First-principles data

[a mean-field microkinetic model on optB88-vdW//rev-vdW-DF2 (worse than guessing on published processes)] thermal ALD of Rh on Rh(111) using CpRh(C2H4)2 followed by H2O, doses: 10 Pa for 2 s then 100 Pa for 10 s, with 5 s purges (remark: this model missed its lab check; the model has no sink for the precursor's carbon, so any that stays limits growth; no growth of Rh, with solid C favoured; that may be false, as this functional puts deposition too far uphill): net Rh GPC at 100 °C = 0.00 atoms/nm², net Rh GPC at 200 °C = 0.00 atoms/nm², net Rh GPC at 300 °C = 0.00 atoms/nm²